Task: estimate the HSE06 result for a neutral O interstitial in ScCoBN (P4/nmm) (32-atom cell, from the pure elements) (remark: doubtful: it includes the strain energy of another functional's geometry).
Answer: formation enthalpy 1.25 eV